Calculated properties

Q: What does r2SCAN give for BiWO4F (space group No. 12) (remark: without LO-TO splitting)?
A: The highest optical phonon frequency at Γ is 990 cm⁻¹.

Q: What does r2SCAN+rVV10 give for TlScSe2 (space group No. 166)?
A: The computed minimum direct band gap is 1.35 eV and the computed E_gap with SO coupling is 0.69 eV.

Q: What does r2SCAN+U give for Ba2MnTaO6 (space group I4/mmm) (at 300 K)?
A: The a-axis lattice thermal conductivity of a single 100 nm grain is 5.1 W/m-K, the lattice thermal conductivity along the b axis within a single 100 nm grain is 5.1 W/m-K and the c-axis κ_ph within one 100 nm crystallite is 4.0 W/m-K.

Task: estimate the r2SCAN result for Co2PtS4 (space group No. 227) (temperature: 300 K).
Answer: frequency at which the normalised accumulated lattice thermal conductivity for 100 nm crystallites reaches 50% 71 cm⁻¹ and frequency at which the normalised accumulated lattice thermal conductivity for 100 nm crystallites reaches 90% 219 cm⁻¹

Q: What does r2SCAN give for ScTaO4 (space group Pnc2) (at 300 K)?
A: The frequency at which the normalised accumulated lattice thermal conductivity for 100 nm crystallites reaches 50% is 89 cm⁻¹ and the frequency at which the normalised accumulated lattice thermal conductivity for 100 nm crystallites reaches 90% is 264 cm⁻¹.

Task: estimate the r2SCAN result for Ho(TeO3)Cl (space group Pnma) (at 600 K).
Answer: median velocity of phonons carrying heat along the best-conducting direction 2.0 km/s and τ_median of heat carriers along the axis of largest κ 1.9 ps

Q: What does HSE06 give for holes in PrAlO3 (space group Pm-3m)?
A: The Seebeck coefficient S at T = 600 K and doping concentration 1e+18 cm⁻³ is 732 uV/K, the Seebeck coefficient S at T = 600 K and doping concentration 1e+19 cm⁻³ is 534 uV/K, the Seebeck coefficient S at T = 600 K and doping concentration 1e+20 cm⁻³ is 338 uV/K and the Seebeck coefficient S at T = 600 K and doping concentration 1e+21 cm⁻³ is 161 uV/K.

Task: estimate the r2SCAN+rVV10 result for GaS (space group C2/m) (at 300 K).
Answer: median velocity of phonons carrying heat along the best-conducting direction 1.8 km/s and τ_median of heat carriers along the axis of largest κ 25 ps

Task: estimate the r2SCAN+rVV10 and HSE06 result for MnSnS4 (space group No. 10).
Answer: optical permittivity ε_opt 9.64, ionic part of the relative permittivity 6.70, refractive index (RI) 3.11, birefringence Δn 1.342, electronic zero-frequency reflectivity R(0) 0.263 and electronic contribution to the polarizability 22.4 Å³ per formula unit

Q: What does HSE06 give for Ca2Al2Sn2O9 (space group No. 60)?
A: The optical permittivity ε_opt is 3.25, the refractive index (RI) is 1.80, the birefringence Δn is 0.054, the electronic zero-frequency reflectivity R(0) is 0.082 and the electronic contribution to the polarizability is 18.9 Å³ per formula unit.

Q: What does r2SCAN+rVV10 give for BaAg2GeSeS3 (space group No. 1)?
A: The cell volume per atom is 24 A^3/atom.

Task: estimate the HSE06 with spin–orbit coupling result for NbIrSi (space group No. 62).
Answer: intrinsic σ/τ at room temperature 61 ×10¹⁸ per Ω m s, intrinsic σ/τ at 600 K 63 ×10¹⁸ per Ω m s and intrinsic σ/τ at 900 K 64 ×10¹⁸ per Ω m s

Task: estimate the r2SCAN result for Ca2NH (space group Fd-3m).
Answer: vibrational free energy at 50 K 69 meV/atom, vibrational free energy at 100 K 68 meV/atom, vibrational free energy at 200 K 60 meV/atom, vibrational free energy at 298 K 44 meV/atom, vibrational free energy at 600 K -38 meV/atom and vibrational free energy at 1000 K -202 meV/atom

Task: estimate the r2SCAN result for Mg2Cu3Si (space group P63/mmc).
Answer: highest phonon energy ħω_max 46 meV

Q: What does r2SCAN give for langasite-type SNGS (temperature: 600 K)?
A: The lattice thermal conductivity κ_L is 1.3 W/m-K, the κ_lat without phonon-isotope scattering is 1.3 W/m-K, the κ_lat (grain size 100 nm) is 1.2 W/m-K, the thermal diffusivity α (lattice only) is 0.45 mm²/s, the isochoric volumetric heat capacity is 2.84 MJ/(m³ K) and the heat-capacity-weighted anharmonic linewidth (% of frequency) is 6.8.

Q: What does r2SCAN+rVV10 give for GaAl2Te3 (space group No. 12) (temperature: 600 K)?
A: The cubic anharmonicity of the forces at classical thermal amplitudes as a percentage of the harmonic term is 25, the 4ph percentage of the scattering rate of heat-carrying modes is 17 and the Wigner coherence term as a percentage of total κ_L is 3.